Calculations on a Br atom (bonded to Cu of the surface) of reacted HBr (split into Br (on Cu) and H (on O)) on pristine Cu2O (111) facet (adsorption density 0.81 nm⁻²) with r2SCAN+rVV10 (remark: another termination may be more stable; the surface is metastable, as it has a lower form; includes a rearrangement of the slab; other products may be lower) yield a length of the Br-Cu bond to the substrate of 2.23 Å and a height relative to the topmost heavy atom of the surface before adsorption of 1.5 Å.